Calculations on intermetallic Os2Rh5Cu (I4/mmm, tetragonal) with PET-OMat-S (machine-learned potential) yield a formation energy from the elements of 0.18 eV/atom.
Calculations on LiNa2F6 (P321) with DFT-PBEsol yield a formation energy from the elements of -1.60 eV/atom.